Computed values

At the r2SCAN level, the neutral Ga vacancy in Ga1 O3 Y1 (R32) (periodic cell with 40 atoms) shows a cell spin magnetic moment of 3 μB and a largest local magnetic moment (spin contribution) of 0.474 μB.
According to PBE, the neutral Co vacancy in Al3 Co2 Ni1 (P-3m1) (periodic cell with 36 atoms) (remark: doubtful) has a cell spin magnetic moment of 4.601 μB.
According to PBE, substitutional Sb on the S site (next to 3 Hg and 1 Zn) in Hg1 Mg1 S4 Zn2 (P3m1) (substituted fraction x = 1/16) (remark: doubtful: the moment doesn't fit the electron count, so bands are partly filled on this k-mesh) has a cell spin magnetic moment of 0.558 μB and a largest local magnetic moment (spin contribution) of 0.106 μB.
According to PBEsol, Si substituting for B in a sheet of BN (25% Si) has a cell spin magnetic moment of 1 μB and a largest local magnetic moment (spin contribution) of 0.244 μB.
At the HSE06 level, substitutional In on the Cd site (site 1 of 2) in Cd1 Te2 Zn1 (P3m1) (substituted fraction x = 1/8) (remark: doubtful) shows a cell spin magnetic moment of 0.000 μB and a largest local magnetic moment (spin contribution) of 0.000 μB.
According to LDA, substitutional F on the O site (4-fold site) in Na4 O8 S1 Se1 (F222) (substituted fraction x = 1/16) has a cell spin magnetic moment of 1 μB and a largest local magnetic moment (spin contribution) of 0.245 μB.
At the PBEsol level, substitutional S on the Cl site in muriate of potash (Immm) (-1% biaxial strain in the (110) plane, 1/16 doping) shows a cell spin magnetic moment of 1 μB.
According to LDA, substitutional As on the S site (site 2 of 3) in S3 Se1 Sn2 (C2/m) (doped with 8.33% arsenic) (remark: doubtful) has a cell spin magnetic moment of 0.000 μB and a largest local magnetic moment (spin contribution) of 0.000 μB.
According to optB88-vdW, substitutional Al on the Si site in titanium orthosilicate (I-4) (substituted fraction x = 1/4) (remark: doubtful) has a cell spin magnetic moment of 0.186 μB and a largest local magnetic moment (spin contribution) of 0.015 μB.
At the r2SCAN level, neutral F in an interstitial position in Ge1 O4 Sn1 (Cmmm) (periodic cell with 24 atoms) shows a cell spin magnetic moment of 1 μB and a largest local magnetic moment (spin contribution) of 0.649 μB.
According to HSE06, substitutional Fe on the Mo site in hexagonal molybdenum(IV) telluride (substituted fraction x = 1/8) has a cell spin magnetic moment of 2 μB and a largest local magnetic moment (spin contribution) of 3.257 μB.
According to r²SCAN+rVV10, substitutional Hg on the In site in Al2 In3 N6 Sc1 (P31m) (substituted fraction x = 1/9) has a cell spin magnetic moment of 1 μB and a largest local magnetic moment (spin contribution) of 0.204 μB.
According to PBE0, substitutional Pb on the In site in 2H-copper indium oxide (P6₃/mmc) (substituted fraction x = 1/8) (remark: doubtful) has a cell spin magnetic moment of 0.500 μB and a largest local magnetic moment (spin contribution) of 0.095 μB.
According to PBEsol, a neutral Al vacancy (site 4 of 4) in InAl2N3 (P3m1) (48-atom cell) (remark: doubtful: the moment doesn't fit the electron count, so bands are partly filled on this k-mesh) has a cell spin magnetic moment of 2.004 μB and a largest local magnetic moment (spin contribution) of 0.383 μB.
At the PBE+D3(BJ) level, a neutral N vacancy (next to 4 Ga) in GaAlN2 (P3m1) (32-atom cell) (remark: doubtful) shows a cell spin magnetic moment of 0.188 μB and a largest local magnetic moment (spin contribution) of 0.053 μB.
According to optB86b-vdW, the neutral B vacancy in B2 O6 Pb1 Sn1 (R-3) (periodic cell with 40 atoms) has a cell spin magnetic moment of 1 μB and a largest local magnetic moment (spin contribution) of 0.154 μB.
At the HSE06 level, a neutral Hg vacancy in Cd2HgS3 (I-4m2) (under +1% of biaxial strain in the (001) plane, 30-atom cell) (remark: doubtful) shows a cell spin magnetic moment of 0.243 μB and a largest local magnetic moment (spin contribution) of 0.016 μB.
According to TPSS, As substituting for Se in Na2MgSe2 (Ibam) (1 in 12) has a cell spin magnetic moment of 1 μB and a largest local magnetic moment (spin contribution) of 0.322 μB.
At the r²SCAN+D4 level, a neutral Al vacancy in AlSb (F-43m) (32-atom cell) (remark: doubtful: the moment doesn't fit the electron count, so bands are partly filled on this k-mesh) shows a cell spin magnetic moment of 1.889 μB and a largest local magnetic moment (spin contribution) of 0.143 μB.
According to PBEsol, a neutral F interstitial in Ga2ScN3 (P63mc) (48-atom cell) (remark: doubtful) has a cell spin magnetic moment of 0.013 μB and a largest local magnetic moment (spin contribution) of 0.001 μB.
According to PBE, the neutral Ba vacancy in tetragonal barium metatitanate (P4mm) (periodic cell with 30 atoms) (remark: doubtful: the moment doesn't fit the electron count, so bands are partly filled on this k-mesh) has a cell spin magnetic moment of 0.541 μB and a largest local magnetic moment (spin contribution) of 0.053 μB.
According to PBE, C substituting for N (site 8 of 8) in Si5GeN8 (Pm) (12.5% C) has a cell spin magnetic moment of 1 μB and a largest local magnetic moment (spin contribution) of 0.377 μB.
At the vdW-DF-C09 level, substitutional Cd on the Na site in N3 Na1 Si2 (Cmc2₁) (doped with 16.7% cadmium) (remark: doubtful: the moment doesn't fit the electron count, so bands are partly filled on this k-mesh) shows a cell spin magnetic moment of 0.614 μB and a largest local magnetic moment (spin contribution) of 0.258 μB.
At the LDA level, substitutional Ti on the Ga site (next to 4 Sb) in As1 Ga2 In2 Sb3 (P1) (substituted fraction x = 1/8) (remark: doubtful: the moment doesn't fit the electron count, so bands are partly filled on this k-mesh) shows a cell spin magnetic moment of 0.706 μB and a largest local magnetic moment (spin contribution) of 0.578 μB.
According to PBEsol0, the neutral Se vacancy in Pb4 S3 Se1 (Pm-3m) (periodic cell with 32 atoms) has a cell spin magnetic moment of 0.000 μB and a largest local magnetic moment (spin contribution) of 0.000 μB.
According to PBE, substitutional Si on the Al site in Al1 As1 Mn2 (P2₁) (doped with 25% silicon) has a cell spin magnetic moment of 14.77 μB and a largest local magnetic moment (spin contribution) of 2.261 μB.
At the PBE level, substitutional Bi on the Mo site in 2H-moly disulfide (+1% biaxial strain in the (0001) plane, 1/8 doping) (remark: doubtful) shows a cell spin magnetic moment of 0.995 μB.
At the PBEsol level, a neutral Al vacancy (site 2 of 3) in In3Al3As2Sb4 (P3m1) (48-atom cell) (remark: doubtful) shows a cell spin magnetic moment of 0.309 μB and a largest local magnetic moment (spin contribution) of 0.032 μB.
At the RPBE level, substitutional F on the O site (site 2 of 2) in Ge1 O4 Si1 (C222₁) (substituted fraction x = 1/16) shows a cell spin magnetic moment of 1 μB and a largest local magnetic moment (spin contribution) of 0.238 μB.
According to mBJ, substitutional B on the Si site in Hf2 O8 Si1 Sn1 (I-4m2) (substituted fraction x = 1/4) has a cell spin magnetic moment of 1 μB and a largest local magnetic moment (spin contribution) of 0.254 μB.
At the r2SCAN level, substitutional S on the Sb site in Al3 As2 In1 Sb2 (C2) (substituted fraction x = 1/8) (remark: doubtful) shows a cell spin magnetic moment of 0.325 μB and a largest local magnetic moment (spin contribution) of 0.033 μB.
According to PBE, V substituting for Al in alpha-Al2O3 (R-3c) (1 in 16) has a cell spin magnetic moment of 1.999 μB and a largest local magnetic moment (spin contribution) of 1.815 μB.